RPBE gives orthorhombic intermetallic SrCu2Al3 (space group Cmcm) (remark: −1.63 eV on another face) a RPBE Ead(OH) of -1.86 eV.
DFT-LDA gives tetragonal intermetallic Ta2Cr (space group I4/mmm) a formation energy of 0.00 eV per atom.
the study of a defect (r2SCAN, against HSE06's band edges) predicts that a substitutional carbon impurity at the nitrogen site in orthorhombic Ca2PN3 (space group Cmce) has a ΔEf of the defect at midgap under optimal growth conditions for its formation of 1.51 eV.
r²SCAN predicts that orthorhombic Ca2TmCu6Ge6 (calcium thulium copper germanide) (space group Fmmm) has a theoretical density of 6.99 g/cm^3, an energy above the convex hull of competing phases of -1 meV per atom and an electronic density of states at the Fermi level N(EF) of 0.26 per eV per atom.